Q: What does r2SCAN give for Fe4Al3Ge in Im-3m?
A: The density of states within about 0.4 eV of the Fermi level is 0.645 states/eV per atom, the spin polarisation near the Fermi level is -64.75 %, the largest spin moment on one atom is 0.604 μB and the energy of mixing from FeAl and FeGe in the Pm-3m structure is -57.51 meV/atom.